First-principles data

We ran PBEsol at r²SCAN's lattice on a pair made of a H interstitial defect and an In vacancy defect (Hᵢ–Vac_In) in InP (charge -2, C3v symmetry) and found that its d(H–P) at the defect (64-atom host supercell, 1 k-point) is 1.439 Å.